Crystal, Symmetry, Case, Method, Result
AlVSe2Te2, Pm, "sheet, 1 layer", PBE+D3(BJ), cleavage energy E_cl 0.51 J/m^2
Al1 Ga3 In2 P6, "Pm, no. 6", -, PET-OMat-S (machine-learned potential), VRH shear modulus G 40.24 GPa; E_VRH 101.2 GPa; highest Gamma-point phonon wavenumber of the calculated cell 412.7 cm-1; ΔH_mix relative to Ga5AlP6 (Pm) and In5AlP6 (Pm) 15.51 meV/atom; Poisson's ratio ν_H in the Hill approximation 0.258; H_V (empirical estimate) 6.076 GPa